DFT results

The (100) surface of In4PAs3 (space group Pmn21) (8.5 Å film) was studied in HSE06, where its electron affinity equals 3.80 eV. Within MACE-MPA-0 (machine-learned potential), Zr<sub>6</sub>C<sub>5</sub>O (space group C2/m, no. 12) is found to have a lowest optical phonon frequency at Γ (imaginary shown as negative) of 158.8 cm^-1. Within LDA, a two-dimensional structure of Zr<sub>2</sub>TiSe<sub>6</sub> (space group P-31m, no. 162) (1-layer slab) (remark: doubtful: it includes the strain energy of another functional's geometry) is found to have an E<sub>f</sub> of -1.23 eV atom⁻¹. Within PBEsol, neutral Cu at an interstitial site in K<sub>2</sub>AlH<sub>5</sub> (space group P4/mmm, no. 123) (32-atom simulation cell) (remark: doubtful: the moment doesn't fit the electron count, so bands are partly filled on this k-mesh) is found to have a net magnetic moment of the simulation cell (spin only) of 0.852 Bohr magnetons and a largest on-site spin moment of 0.030 Bohr magnetons. Within r2SCAN, ZnHg<sub>5</sub>Te<sub>6</sub> (space group P31m, no. 157) is found to have a volume per atom of 34.3 Å3/atom. The (110) surface plane of FeNi<sub>2</sub> (space group I4/mmm, no. 139) (slab thickness = 3.5 Å) was studied in PBEsol, where its average nearest-neighbour interatomic distance equals 2.383 Å, its film thickness measured between the outermost atomic centers equals 1.772 Å and its minimum nearest-neighbour distance equals 2.368 Å. Within r2SCAN+SOC, La<sub>2</sub>Cu<sub>2</sub>Ga (space group P4/mbm, no. 127) is found to have a DOS near E<sub>F</sub> (about ±0.4 eV) of 0.680 states/eV per atom. La<sub>2</sub>YScO<sub>6</sub> (space group R3, no. 146) was studied in LAK, where its volume per atom equals 15.6 Å3/atom. The (100) surface plane of Hf<sub>2</sub>IrSi<sub>2</sub> (space group Immm, no. 71) (slab thickness = 5.6 Å) was studied in r2SCAN+SOC (remark: doubtful: it includes the strain energy of another functional's geometry), where its surface formation energy equals 2.58 J/m2. Within r2SCAN, the (100) surface plane of Ti<sub>3</sub>Se (space group I-4, no. 82) (slab thickness = 10.1 Å) is found to have an average nearest-neighbour interatomic distance of 2.561 Å, a film thickness measured between the outermost atomic centers of 9.648 Å and a minimum nearest-neighbour distance of 2.493 Å. Within LDA, Al-site Zn (site 2 of 6) in Al<sub>6</sub>BAs<sub>7</sub> (space group R3m, no. 160) (1 of 24 replaced) (remark: doubtful) is found to have a net magnetic moment of the simulation cell (spin only) of 0.000 Bohr magnetons and a largest on-site spin moment of 0.000 Bohr magnetons. The neutral W vacancy in VW<sub>4</sub>O<sub>12</sub> (space group I4/mmm, no. 139) (34-atom simulation cell) was studied in r2SCAN, where its DOS near E<sub>F</sub> (about ±0.4 eV) equals 0.214 states/eV per atom and its electron spin polarization in an energy window around E<sub>F</sub> equals 16.88 %.